low-density amorphous InGaZnO4 (5.24 g/cm³), Zn atom (neighbours O at 1.82, 1.94 and 1.97 Å; nearest metal Ga at 2.67 Å; 1.77 Å from the defect) at an O vacancy (charge +2; the missing O was bonded to 1 Ga and 3 Zn; nearest metals Zn at 1.8 Å, Ga at 2.0 Å, Zn at 2.8 Å, Zn at 2.8 Å and In at 3.5 Å) / HSE06 ΔSCF on r²SCAN geometries (remark: not checked against measurements; a learned potential made the glass; includes a lasting rearrangement of the glass; without the cell's charged background, about 0.2 eV higher per unit of positive charge) / core-level Zn 2p binding-energy shift (relative to its element's mean in the defect-free film) 0.68 eV